Calculated properties

Formula; Case; Method; Remark; Result
amorphous In-Ga-Zn-O (In:Ga:Zn = 10:1:1); "In atom (bonded to 5 O; 3.67 Å from the defect) at interstitial H (charge -1; as H on metal; nearest metals In at 1.8 Å, Ga at 2.3 Å, In at 2.9 Å, In at 2.9 Å and In at 3.7 Å)"; LAK on r2SCAN geometries; "such values missed their lab check, which had only other elements; a learned potential made the glass; usually not the lowest form at this charge; the sign means little, as η is near 1"; ¹¹⁵In C_Q 134 MHz
non-crystalline In-Zn oxide of metal composition In:Zn = 2:1; "In atom (bonded to 6 O; 3.98 Å from the defect) at two interstitial H from a split H2 (charge 0; as one H on metal and a hydroxyl; the metals nearest to either H are Zn at 1.8 Å, In at 2.0 Å, Zn at 2.5 Å, In at 2.6 Å and In at 2.6 Å)"; LAK on r2SCAN geometries; "such values missed their lab check, which had only other elements; a learned potential made the glass; the sign means little, as η is near 1"; ¹¹⁵In C_Q -156 MHz
amorphous In-Ga-Zn-O (In:Ga:Zn = 3:2:1); "In atom (bonded to 6 O; 3.96 Å from the defect) at an O vacancy with two H 2.1 and 4.1 Å away (charge +2; as one H on metal and a hydroxyl; the missing O was bonded to 1 In and 2 Ga; the metals nearest to the vacant site are Ga at 2.4 Å, In at 2.5 Å, Ga at 2.6 Å, In at 3.2 Å and In at 3.3 Å)"; LAK on r2SCAN geometries; "such values missed their lab check, which had only other elements; a learned potential made the glass"; ¹¹⁵In C_Q 130 MHz
amorphous In-Ga-Zn oxide (In:Ga:Zn = 3:1:1); "In atom (with a share of the trapped electrons; neighbours O at 2.12, 2.16 and 2.25 Å; nearest metal Zn at 2.80 Å; 1.58 Å from the defect) at an O vacancy with one H 2.2 Å away (charge -1; as H on metal; the missing O was bonded to 2 In and 1 Zn; the metals nearest to the vacant site are In at 1.6 Å, Zn at 1.7 Å, In at 2.4 Å, Ga at 3.3 Å and In at 3.5 Å)"; LAK on r2SCAN geometries; "such values missed their lab check, which had only other elements; a learned potential made the glass; it may ionize in a larger cell; metals trap two of the electrons, and in HSE06 such forms are almost never as stable as charge +1"; "¹¹⁵In C_Q -355 MHz; asymmetry ηQ of the quadrupole coupling tensor 0.69"
amorphous-phase In2O3; "In atom (bonded to 5 O and 1 H; to 5 O without the defect; 1.98 Å from the defect) at an O vacancy holding one H (charge +1; as H on metal; the missing O was bonded to 4 In; nearest metals In at 2.3 Å, In at 2.4 Å, In at 2.5 Å, In at 2.6 Å and In at 3.5 Å)"; r2SCAN; "such values missed their lab check, which had only other elements; a learned potential made the glass"; "¹¹⁵In C_Q -264 MHz; asymmetry ηQ of the quadrupole coupling tensor 0.47"
non-crystalline In-Zn oxide of metal composition In:Zn = 1:1; In atom (bonded to 6 O at 2.12 to 2.30 Å), defect-free, quenched sample 6; LAK on r2SCAN geometries; "such values missed their lab check, which had only other elements; a learned potential made the glass"; ¹¹⁵In C_Q -163 MHz
amorphous In-Ga oxide (In:Ga = 3:1); "In atom (bonded to 5 O and 1 H; to 5 O without the defect; 1.96 Å from the defect) at an O vacancy holding two H (charge +2; as one H on metal and a hydroxyl; the missing O was bonded to 3 In and 1 Ga; nearest metals Ga at 2.0 Å, In at 2.1 Å, In at 2.2 Å, In at 2.4 Å and In at 3.6 Å)"; HSE06 on r2SCAN geometries; "such values missed their lab check, which had only other elements; a learned potential made the glass; the sign means little, as η is near 1"; ¹¹⁵In C_Q -257 MHz
non-crystalline In-Ga oxide of metal composition In:Ga = 2:1; "In atom (bonded to 5 O; to 6 O without the defect; 2.68 Å from the defect) at an O vacancy (charge +2; the missing O was bonded to 4 In; nearest metals In at 2.1 Å, In at 2.2 Å, In at 2.4 Å, In at 2.7 Å and In at 3.2 Å)"; r2SCAN; "such values missed their lab check, which had only other elements; a learned potential made the glass; the sign means little, as η is near 1"; "¹¹⁵In C_Q -214 MHz; asymmetry ηQ of the quadrupole coupling tensor 0.90"
non-crystalline In-Zn oxide of metal composition In:Zn = 5:1; "In atom (bonded to 5 O; 3.90 Å from the defect) at an O vacancy (charge +2; the missing O was bonded to 2 In and 1 Zn; nearest metals Zn at 2.1 Å, In at 2.5 Å, In at 2.5 Å, Zn at 2.6 Å and In at 3.4 Å)"; LAK on r2SCAN geometries; "such values missed their lab check, which had only other elements; a learned potential made the glass"; ¹¹⁵In C_Q 243 MHz
amorphous In-Ga-Zn-O (In:Ga:Zn = 4:1:1); "In atom (neighbours O at 2.12, 2.13, 2.14, 2.18 and 2.22 Å; nearest metal Ga at 3.15 Å; 2.54 Å from the defect) at interstitial H (charge +1; as a hydroxyl; nearest metals In at 2.5 Å, Zn at 2.5 Å, In at 2.6 Å, In at 2.8 Å and In at 3.0 Å)"; r2SCAN; "such values missed their lab check, which had only other elements; a learned potential made the glass"; "¹¹⁵In C_Q 243 MHz; asymmetry ηQ of the quadrupole coupling tensor 0.36"
amorphous In-Zn oxide (In:Zn = 1:3); In atom (bonded to 5 O at 2.09 to 2.15 Å), defect-free, quenched sample 7; r2SCAN with semicore states; "such values missed their lab check, which had only other elements; a learned potential made the glass"; ¹¹⁵In C_Q 223 MHz
low-density amorphous InGaZnO4 (5.53 g/cm³); "In atom (bonded to 5 O; 2.53 Å from the defect) at interstitial H (charge +1; as a hydroxyl; nearest metals In at 2.5 Å, In at 2.6 Å, Ga at 2.9 Å, In at 3.2 Å and In at 3.5 Å)"; r2SCAN; "such values missed their lab check, which had only other elements; a learned potential made the glass"; "¹¹⁵In C_Q 334 MHz; asymmetry ηQ of the quadrupole coupling tensor 0.44"
non-crystalline In-Ga oxide of metal composition In:Ga = 1:2; "In atom (bonded to 6 O; 2.61 Å from the defect) at interstitial H (charge +1; as a hydroxyl; nearest metals Ga at 2.3 Å, In at 2.6 Å, In at 2.6 Å, Ga at 2.7 Å and Ga at 2.7 Å)"; r2SCAN; "such values missed their lab check, which had only other elements; a learned potential made the glass; the sign means little, as η is near 1"; "¹¹⁵In C_Q 207 MHz; asymmetry ηQ of the quadrupole coupling tensor 1"